{"compound": "Se6Br2", "space_group": "C2", "method": "r²SCAN+rVV10", "field gradient Vzz at Br [10²¹ V/m²]": 73.30, "asymmetry η of the gradient at Br": 0.18, "quadrupole resonance frequency of ⁷⁹Br [MHz]": 275.0, "quadrupole coupling of ⁷⁹Br [MHz]": 547.1}